Simulation summary

| formula | symmetry | system | functional | result |
|---|---|---|---|---|
| Hf3Ta2GaC2 | Cm | - | DFT (PBEsol) | a-axis length 5.469 Å; cell parameter along the b axis 3.158 Å; c-axis lattice parameter 14.53 Å; density ρ 13.12 g/cm³; average distance from each atom to its closest neighbor 2.394 Å; average distance between Ga and its 12 nearest neighbours 3.005 Å |
| Sc10Ge4N3 | I4/mmm | carbon dopant on a nitrogen site (site 1 of 2), 1/6 substitution | r2SCAN meta-GGA | a-axis length 4.326 Å; c-axis lattice parameter 31.55 Å; ⟨d_NN⟩ (dopant site, 6-fold coordination) 2.183 Å; atomic volume change ΔΩ/Ω_0 0.860 % |